DFT results

Mg14Ti7O12N9 (P3m1); r2SCAN meta-GGA; energy of formation -2.46 eV per atom
Sr-Zn-Sn compound Sr₄Zn₄Sn₁₉ (I4̄3m, No. 217); r2SCAN meta-GGA; energy of formation -0.22 eV per atom
calcite-type ScBO3 (R-3c); r2SCAN+rVV10; energy of formation -3.32 eV per atom
Ba4HgAl6O14 (I-42m); r2SCAN meta-GGA; energy of formation -3.03 eV per atom
Na2LaAg(BO3)2 (P21/c); HSE06 hybrid DFT; energy of formation -2.33 eV per atom
Sb₂O₃ (Fd3̄m, No. 227); r2SCAN+rVV10; energy of formation -1.45 eV per atom [experiment: formation enthalpy = -721 kJ/mol, or -1.49 eV/atom (β, cubic)]
PdV2Se6 (C2/m); r2SCAN+rVV10; energy of formation -0.63 eV per atom
Cs₃Rb₆Tl₃Re₁₂Te₂₉Se (R3, No. 146); r2SCAN+rVV10; energy of formation -0.48 eV per atom